First-principles data

- Sr2Ta2O13S2 (space group Cmce): DFT (r2SCAN) volume per atom 14.6 Å3/atom
- CrMgCuTe3 (space group Pmmm): r²SCAN+rVV10 volume per atom 25.8 Å3/atom
- Rh4O3 (space group P321): DFT (r2SCAN) volume per atom 11.6 Å3/atom
- Hf5C2 (space group Cm): DFT (r2SCAN) volume per atom 17.1 Å3/atom
- Ni9Hf2Ge (space group R3m): DFT (r2SCAN) volume per atom 12.3 Å3/atom
- Ge2S5 (space group C2), no spin: r²SCAN+rVV10 volume per atom 23.3 Å3/atom
- L21 SnCoCu2: DFT (r2SCAN) volume per atom 14.1 Å3/atom
- Sc4Nb2C3O3 (space group P-3m1): DFT (r2SCAN) volume per atom 11.4 Å3/atom
- Ge2SiP4 (space group Pbam): r²SCAN+rVV10 volume per atom 21.9 Å3/atom
- B11O3S9 (space group P3): r²SCAN+rVV10 volume per atom 13.2 Å3/atom
- Ti8Mg6N7 (space group P-3m1): DFT (r2SCAN) volume per atom 13.2 Å3/atom
- Ga3BaSbO5 (space group Imma): DFT (r2SCAN) volume per atom 17.6 Å3/atom